DFT results

When the reaction Si-H* + GeCl4 → Si-Cl* + GeHCl3 on Si0.5Ge0.5(100)-2×1 surface with one hydrogen atom bonded to each end of every dimer (surface cell area 1.22 nm²) is calculated with optB88-vdW//r2SCAN+rVV10 (remark: not checked against measurements; one random arrangement of the alloy), the reaction energy with the products still adsorbed, referenced to the separated reactants is -0.80 eV, the reaction energy to the fully separated products, referenced to the separated reactants is -0.44 eV and the desorption energy E_des of the gas-phase product is 0.36 eV.
When the reaction Ru(tmm)(CO)3 → Ru(tmm)(CO)2* + CO* (Ru(tmm)(CO)3 = tricarbonyl(trimethylenemethane)ruthenium) at a full inhibitor layer of FC6H4NH2 (bound by FC6H4NH2 → C6H5NF* + ½ H2; 2.5 per nm²), less one molecule per cell, on bare Ru(0001) (1.57 nm² cell) is calculated with optB88-vdW//r2SCAN+rVV10 (remark: not checked against measurements), the reaction energy with the products still adsorbed, referenced to the separated reactants is -2.74 eV.
We ran r2SCAN+rVV10 on the reaction C5H13O3Si* + H2 → C5H14O3Si + H* at a full inhibitor layer of trimethoxy(propyl)silane (bound by Si(nPr)(OMe)3 + H* → SiC5H13O2* + CH4O; 2.0 per nm²) on amorphous WO3 with 4.1 OH per nm² (a model of tungsten's native oxide) (1.46 nm² cell) (remark: one patch of a glass that a learned potential made; the reference surface relaxed to a lower form) and found that its d_TS(H–O) of the bond formed in the reaction is 1.22 Å, its d_TS(H–W) of the bond formed in the reaction is 1.86 Å, its H-H distance at the transition state, for a bond that the reaction breaks is 0.98 Å, its d_TS(O–W) of the bond cleaved in the reaction is 2.20 Å, its lower bound on the magnitude of the imaginary vibrational frequency at the transition state is 877 cm⁻¹ and its ΔE_ZPE of the transition state with respect to the isolated reactants is 0.12 eV.
We ran HSE06-D3(BJ)//r2SCAN+rVV10 on the reaction O-H* + HfCpCl3 → O-HfCl3* + CpH (HfCpCl3 = trichloro(cyclopentadienyl)hafnium) at a full inhibitor layer of acetylacetone (enol) (bound by Hacac + OH* → C5H7O2* + H2O; 3.3 per nm²) on amorphous HfO2 with 6.7×10¹⁴ OH/cm² (surface cell area 1.19 nm²) (remark: not checked against measurements; a surface atom is drawn up, over an unknown barrier; an unconfirmed saddle; one patch of a glass that a learned potential made) and found that its energy of the transition state with respect to the separated reactants is 1.75 eV and its change in transition-state energy due to the inhibitor (inhibited − uninhibited, most favorable site on each) is 3.06 eV.